Calculations on MgCdSTe(11-20) surface (P3m1, No. 156) (6.5 Å film) with HSE06@PBE yield a computed E_g^dir of 2.881 eV.
With HSE, we obtain for Sn2SeTe(11-20) surface (R-3m, No. 166) (8.6 Å film) a computed E_g^dir of 1.006 eV.